Simulation summary

When HfTi5C6 (C2/m, No. 12) is calculated with r²SCAN, the surface formation energy of the most favourable termination of the easiest face at the C-rich extreme is 1.78 J/m^2 and the C-rich-limit work function ϕ of the energetically favoured termination of the easiest-to-form face is 4.50 eV.